Q: What does PBE+D3 give for In (P6$_3$/mmc, no. 194) (remark: doubtful: it includes the strain energy of another functional's geometry)?
A: The energy relative to the I-43m structure is -10.02 meV/atom.

Task: estimate the EDIP (force field) result for diamond cubic Si (Fd-3m).
Answer: energy relative to the I-43m structure -180.8 meV/atom